Simulation summary

formula  space group  functional  enthalpy of formation [eV atom⁻¹]
Cs2PdSn6  P-62m  r2SCAN+rVV10  -0.24
K2LiBP2  P2_1/c  r2SCAN+rVV10  -0.52